formula; space group; system; method; remark; result
OSeZr; P4/nmm; -; HISS+SOC; -; calculated min. direct gap 1.529 eV
O7Sr2Ta2; Cmcm; +3.38% shear strain between [100] and [001]; r²SCAN; -; "relative permittivity εr (electronic contribution, averaged over directions) 4.127; long-wavelength index of refraction (isotropic average) 2.031"
In5As3SO2; Pmm2; -; r2SCAN+rVV10; -; calculated energy gap 0.00 eV
AlAuSSe; Pm; on the lattice of InAlSSe; rVV10; doubtful: a control may not isolate what it is meant to, or may not be quite as described; calculated energy gap 0.00 eV
Ag2As3CuSr3; R32; at 6 GPa; PET-OMat-S (machine-learned potential); -; wavenumber of the lowest-lying optical phonon at the Brillouin zone centre (negative if imaginary) 56.14 cm^-1
MgRhRuSi; F-43m; -; AM05; -; formation energy -0.61 eV per atom
CoPdSi; P4/nmm; -; HSE12s; -; calculated energy gap 0.00 eV
Ag2Mo; R-3m; -; HSE; -; "DOS near EF (about ±0.2 eV) 0.550 states/eV per atom; ⟨vF⟩ 7.558 10⁵ m/s"